1. amorphous InGaZnO4, O atom (bonded to 2 In, 1 Ga and 1 Zn; 3.46 Å from the defect) at an O vacancy holding one H (charge +1; as H on metal; the missing O was bonded to 2 In, 1 Ga and 1 Zn; nearest metals Ga at 2.0 Å, In at 2.3 Å, Zn at 2.3 Å, In at 2.4 Å and Zn at 3.3 Å): HSE06 on r2SCAN geometries (remark: such values missed their lab check; a learned potential made the glass) ¹⁷O quadrupolar coupling constant C_Q 1.94 MHz